GaN, tin–lithium complex (SnGa–LiGa), charge 0, spin 1/2, about C1 symmetry, nucleus: Ga with 4 N at 1.92 to 1.95 Å, 1.94 Å from the atom with the most spin by HSE06 (remark: the isotropic part lacks core polarization) => ⁶⁹Ga principal hyperfine coupling constant (smallest in magnitude) -101 MHz, intermediate-magnitude principal value of the ⁶⁹Ga hyperfine tensor -102 MHz, gallium-69 hyperfine parameter along the principal axis of strongest coupling -104 MHz